clean Cu(100), C atom (in C3H9Si; bonded to 3 H and Si; one of 3 alike) of the adsorbed product of the step SiMe3(NMe2) → SiMe3* + NMe2*, surface coverage 0.99 nm⁻² by PBEsol ΔSCF on r2SCAN+rVV10 geometries (remark: its lab check passed, but had no case like this; the product may have lower forms) → C 1s core-level binding energy (CLBE, Fermi-level reference, aligned to one measured peak) 283.76 eV
amorphous SiO2 with 4.1 OH per nm², C atom (bonded to H and 2 C; one of 4 alike) of intact adsorbed MgCp2, coverage 0.69 per nm² by HSE06 ΔSCF on r2SCAN+rVV10 geometries (remark: its lab check passed, but had no case like this; one small patch, and a learned potential made the glass; the surface is metastable, as it has a lower form; partly dissociated, with a bond stretched by over 18%) → C 1s XPS binding energy referred to the vacuum level of the surface before adsorption and calibrated to a single measured peak 288.74 eV
clean Ru(0001), C atom (in C4H4S; bonded to H and 2 C, and to Ru of the surface; one of 2 alike) of reacted thiophene (rearranged), surface coverage 0.99 nm⁻² by RPBE ΔSCF on r2SCAN+rVV10 geometries (remark: its lab check passed, but had no case like this; other products may be lower) → C 1s core-level binding energy (CLBE, Fermi-level reference, aligned to one measured peak) 284.13 eV
bare (110) face of NiAl, C atom (in C6H18N3Si; bonded to 3 H and N; one of 6 alike) of reacted SiH(NMe2)3 (split into C6H18N3Si (on Al and Ni) and H (on Ni)), surface coverage 1.08 nm⁻² by RPBE ΔSCF on r2SCAN+rVV10 geometries (remark: its lab check passed, but had no case like this; other products may be lower; the hole is probably overscreened in this small cell) → C 1s core-level binding energy (CLBE, Fermi-level reference, aligned to one measured peak) 285.83 eV
gaseous (hexafluoroacetylacetonato)(vinyltrimethylsilane)copper (Cu(hfac)(vtms)), C atom (bonded to H, C, Si and Cu), free molecule by PBEsol ΔSCF on r2SCAN+rVV10 geometries (remark: its lab check passed, but lacked some of these elements) → C 1s core-electron binding energy (CEBE) relative to vacuum after calibration to a single measured line 290.29 eV, E_B(C 1s) − E_B(C 1s of C bonded to 4 H in gas-phase CH4) -0.55 eV
clean W(110), C atom (bonded to 3 H and C) of intact adsorbed acetic acid, surface coverage 0.88 nm⁻² by r2SCAN ΔSCF on r2SCAN+rVV10 geometries (remark: its lab check passed, but had no case like this; at best metastable, as a reacted form is lower) → C 1s core-level binding energy (CLBE, Fermi-level reference, aligned to one measured peak) 284.82 eV
hydroxyl-covered monoclinic HfO2(-111) with OH densities of 2.3 nm⁻² (terminal) and 2.3 nm⁻² (bridging), C atom (bonded to 2 H and 2 C; C-C 1.53 to 1.54 Å) of intact adsorbed BuPO3H2, surface coverage 0.76 nm⁻² by HSE06 ΔSCF on r2SCAN+rVV10 geometries (remark: its lab check passed, but had no case like this; at best metastable, as a reacted form is lower) → C 1s XPS binding energy referred to the vacuum level of the surface before adsorption and calibrated to a single measured peak 290.20 eV
amorphous Si3N4 with 4.3 NH2 and 4.3 NH per nm², C atom (in C2F3O2; bonded to 3 F and C) of reacted CF3COOH (split into C2F3O2 (on Si) and H (on N)), coverage 0.86 per nm² by PBEsol ΔSCF on r2SCAN+rVV10 geometries (remark: its lab check passed, but had no case like this; one small patch, and a learned potential made the glass; the surface is metastable, as it has a lower form; other products may be lower; less sure, as electrons probably drifted into a level that the hole pulls down) → C 1s XPS binding energy referred to the vacuum level of the surface before adsorption and calibrated to a single measured peak 296.94 eV
clean Mo(110), C atom (bonded to 3 H and N; one of 2 alike) of intact adsorbed 1,3-dimethylimidazol-2-ylidene, surface coverage 0.89 nm⁻² by PBEsol ΔSCF on r2SCAN+rVV10 geometries (remark: its lab check passed, but had no case like this) → C 1s core-level binding energy (CLBE, Fermi-level reference, aligned to one measured peak) 286.02 eV
Si(100)-(2×1), with one OH and one H on each dimer, and every OH on the same side of the row, C atom (in C5H8O2; bonded to O and 2 C, and to Si of the surface) of reacted acetylacetone (enol) (inserted into a surface Si-Si bond), coverage 0.85 per nm² by PBEsol ΔSCF on r2SCAN+rVV10 geometries (remark: other products may be lower) → C 1s XPS binding energy referred to the vacuum level of the surface before adsorption and calibrated to a single measured peak 290.65 eV
bare (100) face of TiN, C atom (in C9H24HfN3; bonded to 3 H and N; one of 3 alike) of the adsorbed product of the step Hf(NEtMe)4 → Hf(NEtMe)3* + NEtMe*, surface coverage 0.86 nm⁻² by r2SCAN ΔSCF on r2SCAN+rVV10 geometries (remark: its lab check passed, but had no case like this; the product may have lower forms; the hole is probably overscreened in this small cell) → C 1s core-level binding energy (CLBE, Fermi-level reference, aligned to one measured peak) 286.72 eV
bare diamond(100), with symmetric dimers (2×1) by HSE06 ΔSCF on r2SCAN+rVV10 geometries → C 1s core-level binding energy of an interior atom about 3 Å below the surface (relative to vacuum, calibrated against one experimental peak) 291.00 eV
gaseous (ethyldimethylamine)trihydridoaluminium (AlH3(NEtMe2)), C atom (bonded to 3 H and N; one of 2 alike), free molecule by HSE06 ΔSCF on r2SCAN+rVV10 geometries (remark: its lab check passed, but lacked some of these elements) → C 1s core-electron binding energy (CEBE) relative to vacuum after calibration to a single measured line 292.00 eV, E_B(C 1s) − E_B(C 1s of C bonded to 4 H in gas-phase CH4) 1.16 eV
clean α-Al2O3(0001), C atom (bonded to 3 H and Ga; C-Ga 1.99 Å) of intact adsorbed GaMe3, surface coverage 0.73 nm⁻² by r2SCAN ΔSCF on r2SCAN+rVV10 geometries (remark: its lab check passed, but had no case like this; at best metastable, as a reacted form is lower) → C 1s XPS binding energy referred to the vacuum level of the surface before adsorption and calibrated to a single measured peak 289.62 eV
Si0.5Ge0.5(100)-(2×1), with one H on each dimer atom, C atom (in C9H24HfN3; bonded to 2 H, N and C; one of 3 alike) of the adsorbed product of the step Si-H* + Hf(NEtMe)4 → Si-Hf(NEtMe)3* + HNEtMe, coverage 0.82 per nm² by HSE06 ΔSCF on r2SCAN+rVV10 geometries (remark: its lab check passed, but had no case like this; one random arrangement of the alloy; the product may have lower forms) → C 1s XPS binding energy referred to the vacuum level of the surface before adsorption and calibrated to a single measured peak 290.85 eV
Ge(100)-(2×1) with two H atoms per dimer, one at each end, C atom (in C6H18HfN3; bonded to 3 H and N; one of 6 alike) of the adsorbed product of the step Ge-H* + Hf(NMe2)4 → Ge-Hf(NMe2)3* + HNMe2, surface coverage 0.78 nm⁻² by HSE06 ΔSCF on r2SCAN+rVV10 geometries (remark: its lab check passed, but had no case like this; the product may have lower forms) → C 1s XPS binding energy referred to the vacuum level of the surface before adsorption and calibrated to a single measured peak 290.89 eV